NaInTe₂ (I4/mcm), (101) surface plane, t_film = 10.8 Å by DFT (PBEsol) => ionization energy 4.94 eV
Sr₂RuNbO₆ (I4/m), neutral Nb_{Sr}, 30-atom supercell by DFT (PBEsol) => average outward relaxation of the first-neighbor shell around the defect -0.090 Å, maximum change in position of a host atom 1.038 Å
NbS₂ (P6₃/mmc), ultrathin sheet, layer count 1 by PBE+D3(BJ) => nearest-neighbor distance averaged over all atoms 2.471 Å, separation of the outermost nuclei along the surface normal 3.132 Å, a 3.310 Å
Hf₅CN₄ (I4/m), neutral Hᵢ, 30-atom supercell by LAK => DOS near EF (about ±0.4 eV) 0.257 states/eV per atom
NbSiC₂ (P3m1), neutral V_{C} (site 4 of 6), 48-atom cell, chemical potentials of the pure elements by DFT-LDA (remark: doubtful: it includes the strain energy of another functional's geometry) => defect formation energy 0.27 eV
W₆Mo (P1̄) by PET-OMat-S (machine-learned potential) => mean atomic volume 16.1 Å3/atom
CSi₁₁ (C2) by DFT (PBE) => calculated bandgap energy 0.35 eV
ScAl₅N₆ (C2/m) by r2SCAN meta-GGA => shortest interatomic distance d_min 1.971 Å